First-principles data

crystal; space group; case; functional; total mass-weighted distortion ΔQ (+1/0) [amu^½ Å]; largest single-atom relaxation between charge states +1 and 0 [Å]
4H-SiC; P63mc; B on C's site, on the quasi-cubic site of C, net spin 2 μB at charge +1 and 1 μB at charge 0; DD-r2SCAN; 0.77; 0.07